Simulation summary

interfacial Ni_Ti in the C49-TiSi2(131)/Si(111) contact (sheet concentration of 1.3×10¹⁴ atoms/cm²) was studied in r2SCAN (remark: another sort of site lies lower; a nearly equal site gives another shift; an idealized interface; this method failed its lab check), where its ΦBn equals 0.68 eV and its φB,p equals 0.10 eV. Within r2SCAN+rVV10 with HSE06 band edges, a hexagonal Nb2AlC (0001) contact on tetragonal Cu2ZnGeS4 (001) (remark: this method failed a lab check: a barrier's change between two metals on one substrate) is found to have an n-type SBH of 0.98 eV and a p-type SBH of 0.68 eV.